DFT results

- V7Co6 (space group R-3m, rhombohedral), (10-11) facet, 11.9 Å slab: HSE electronic DOS in a window of about ±0.2 eV centered on the Fermi energy 0.800 states/eV per atom
- SnGe5 (space group Pmm2, orthorhombic), neutral vacancy on the Sn sublattice (VSn), Sn-rich environment, 24 atoms per supercell: r2SCAN+SOC (remark: doubtful: it includes the strain energy of another functional's geometry) defect formation energy 2.66 eV
- MgCd2SSe2 (space group P3m1, trigonal), (11-20) facet, 9.7 Å slab: HSE (remark: doubtful: it includes the strain energy of another functional's geometry) E_surf 0.65 J/m^2
- Ca3RhZn3 (space group P-1, triclinic), Ga dopant on a Zn site (GaZn) (3-fold site), 1 in every 12 substituted: r2SCAN+SOC electronic DOS in a window of about ±0.4 eV centered on the Fermi energy 0.571 states/eV per atom
- TiHg (space group P4/mmm, tetragonal), (101) facet, 14.4 Å slab: GGA-PBEsol (remark: doubtful) electronic DOS in a window of about ±0.2 eV centered on the Fermi energy 1.127 states/eV per atom, spin polarisation in the vicinity of the Fermi level 4.42 %, largest atomic spin magnetic moment 0.946 μ_B
- YRh2PtB (space group P2/m, monoclinic), Hf dopant on an Y site (HfY), 1 in every 6 substituted: PET-OMAD-S (machine-learned potential) substitution energy E_sub 0.25 eV
- ordered Ga0.75Al0.25P0.75Sb0.25 (space group R3m, rhombohedral), neutral vacancy on the P sublattice (VP) (next to 4 Ga), 32-atom cell, chemical potentials of the pure elements: BLYP (remark: doubtful: it includes the strain energy of another functional's geometry) defect formation energy 1.12 eV
- Rh2Ga2Ge (space group P-3m1, trigonal), neutral Rh antisite on the Ge site (RhGe), 30-atom host supercell: r²SCAN electronic DOS in a window of about ±0.4 eV centered on the Fermi energy 0.505 states/eV per atom
- LaAl3O6 (space group C2/c, monoclinic), Sr dopant on a La site (SrLa), 1 in every 4 substituted: GGA-PBEsol substitution energy E_sub 3.77 eV
- Sc2SiTe (space group R-3m, rhombohedral), (10-10) facet, 4.5 Å slab: DFT-LDA WF 4.11 eV
- HgP2 (space group Pna21, orthorhombic), (100) facet, 4.9 Å slab: GAM calculated band-gap energy 1.33 eV
- MgTi2O4 (space group Fd-3m, cubic): HSE12 electronic DOS in a window of about ±0.4 eV centered on the Fermi energy 0.236 states/eV per atom
- SrSn2Te3 (space group C2/m), Sb substituting for Te (site 1 of 2), 1 in 15: GGA-PBEsol (remark: doubtful) substitution energy E_sub 1.34 eV
- IrRhZnAl (space group F-43m): PET-OMAD-S (machine-learned potential) (remark: without LO-TO splitting) highest phonon wavenumber at q = 0 (without LO–TO splitting) 311 cm-1
- Ta2IrRu5Si4 (space group I4/mmm, tetragonal): r²SCAN mean atomic volume 13.5 Å^3/atom
- Na4Li4HfSnO8 (space group P-1): vdW-DF-C09 (remark: doubtful) orientationally averaged effective hole mass (harmonic average) 1.436 mₑ
- Ag2Au6InSb (space group C2, monoclinic): GGA-PBEsol ρ 15.05 g cm⁻³, average nearest-neighbour interatomic distance 2.893 Å, lattice parameter a 5.030 Å, cell parameter along the b axis 14.87 Å, lattice constant c 5.015 Å, lattice parameter β (conventional cell) 106.0 deg
- RuPdGa2 (space group Fm-3m, cubic), (110) facet, 10.7 Å slab: HSEsol (remark: doubtful: it includes the strain energy of another functional's geometry) E_surf 1.47 J/m^2
- MgZn4Se4Te (space group Cm): GGA-PBEsol enthalpy of formation -0.71 eV per atom
- TiWMn4 (space group F-43m, cubic), neutral vacancy on the Ti sublattice (VTi), 24-atom cell, chemical potentials of the pure elements: r²SCAN defect formation energy 3.77 eV
- Ba4CuPt7 (space group C2221), middle pair: HSE electronic DOS in a window of about ±0.4 eV centered on the Fermi energy 0.356 states/eV per atom
- hafnia (HfO2) (space group Pca21, orthorhombic), H dopant on an O site (HO) (4-fold site), dopant: H, 6.25%: GGA-PBEsol net spin magnetic moment per cell 1 μ_B, largest atomic spin magnetic moment 0.088 μ_B
- ordered Ge3.5Si1.5C3 (space group Cm, monoclinic): TPSS (remark: doubtful: it includes the strain energy of another functional's geometry) enthalpy of formation 0.49 eV per atom
- In3GaAl2P6 (space group Pm), neutral P vacancy (site 5 of 6), 24-atom cell, from the pure elements: SevenNet-l3i5 (machine-learned potential) defect formation energy 2.78 eV
- Y8As3Te4Se (space group R-3m, rhombohedral), neutral Y interstitial (Y_{i}), 32-atom cell, chemical potentials of the pure elements: r²SCAN defect formation energy 4.87 eV
- TiPd7 (space group C2/m, monoclinic), Ni dopant on a Pd site (NiPd) (next to 12 Pd), 1 in every 28 substituted: r²SCAN electronic DOS in a window of about ±0.4 eV centered on the Fermi energy 0.820 states/eV per atom, spin polarisation in the vicinity of the Fermi level -4.97 %, net spin magnetic moment per cell 1.309 μ_B, largest atomic spin magnetic moment 1.126 μ_B
- ordered Hf0.75Ti0.25Se2 (space group R-3m, rhombohedral), neutral Se interstitial (Se_{i}), 24-atom host supercell: rev-vdW-DF2 (remark: doubtful: the cell, or its vacuum, may be too small for this result) electronic DOS in a window of about ±0.4 eV centered on the Fermi energy 0.179 states/eV per atom
- BeIn2SiN4 (space group I-42m, tetragonal): HSE electron band mass 0.24 mₑ
- Zr4C2N (space group Cmmm): LAK calculated band-gap energy 0.00 eV
- MnGe2 (space group I4/mcm): r2SCAN+rVV10 enthalpy of formation 0.01 eV per atom
- Ba3ZrTi2O9 (space group Amm2, orthorhombic), F dopant on an O site (FO) (next to 1 Ti), 1 in every 18 substituted: N12-SX calculated largest energy gap near the Fermi level 3.411 eV, calculated HOMO-LUMO energy gap ΔEHL 0.000 eV
- Hf2Ta3VC6 (space group C2/m, monoclinic), (100) facet, 9.4 Å slab: r²SCAN average nearest-neighbour interatomic distance 2.136 Å, film thickness measured between the outermost atomic centers 7.864 Å, min. internuclear distance 2.028 Å